Simulation summary

At the OFR2 level, HfZrTi2Pd4Cu4Ga4 (space group I-42m) shows a density of states within about 0.4 eV of the Fermi level of 0.432 states/eV per atom.

At the optB88-vdW level, ZrSnPt3Se10 (space group P3m1) shows a density of states within about 0.4 eV of the Fermi level of 0.190 states/eV per atom.

According to r2SCAN, YLu2Sc3Pd6 (space group Immm) (+1% strain along the [001] axis, no transverse cell relaxation) has a density of states within about 0.4 eV of the Fermi level of 0.603 states/eV per atom, an energy relative to the unstrained cell of 0.960 meV/atom and a uniaxial stress, positive in tension of 1.554 GPa.

According to PBEsol+SOC, Fe2Ni9Sn (space group P4/mmm) has a density of states within about 0.4 eV of the Fermi level of 0.831 states/eV per atom, a largest spin moment on one atom of 2.842 μB and a largest orbital moment on one atom, in size of 0.053 μB.

At the optB88-vdW level, VSn3Se5Te3 (space group P3m1) shows a density of states within about 0.4 eV of the Fermi level of 0.562 states/eV per atom, a spin polarisation near the Fermi level of 35.04 % and a largest spin moment on one atom of 1.849 μB.

At the rVV10 level, NbCo2 (space group P63/mmc) (+1.6% biaxial strain in the (0001) plane) shows a density of states within about 0.4 eV of the Fermi level of 1.483 states/eV per atom, a spin polarisation near the Fermi level of -6.76 % and a largest spin moment on one atom of 0.745 μB.

At the r2SCAN level, VPd4Au3 (space group Fmmm) (remark: doubtful: the cells may be in different spin or electronic states, so their differences needn't come from the stated change) shows a density of states within about 0.4 eV of the Fermi level of 0.647 states/eV per atom and a largest spin moment on one atom of 1.865 μB.

According to r2SCAN-L, SrCoInO6 (space group P-31c) has a density of states within about 0.4 eV of the Fermi level of 0.644 states/eV per atom, a spin polarisation near the Fermi level of -99.12 % and a largest spin moment on one atom of 1.209 μB.

According to LAK, LaMnO3 (space group Pnma) has a density of states within about 0.4 eV of the Fermi level of 0.111 states/eV per atom, a spin polarisation near the Fermi level of 100 % and a largest spin moment on one atom of 3.794 μB. As measured, it has an ordered moment of 3.7 μB (orthorhombic, for Mn, 4.2 K).

According to WC, Cr2TiNbN4 (space group P2/m) (++− spin pattern) has a density of states within about 0.4 eV of the Fermi level of 0.476 states/eV per atom, a spin polarisation near the Fermi level of -5.34 %, a largest spin moment on one atom of 1.936 μB and an energy relative to the parallel start of 34.09 meV per Cr atom.

According to PBEsol, MnNi2 (space group C2/m) (+2.25% strain applied along the [010] axis) has a density of states within about 0.4 eV of the Fermi level of 1.167 states/eV per atom, a largest spin moment on one atom of 2.785 μB, an energy relative to the unstrained cell of 3.177 meV/atom and a uniaxial stress, positive in tension of 4.245 GPa.

At the LDA level, InSb (space group Cmcm) (under biaxial strain of +2% in the (100) plane) shows a density of states within about 0.4 eV of the Fermi level of 0.403 states/eV per atom and a mean in-plane stress, positive in tension of 2.010 GPa.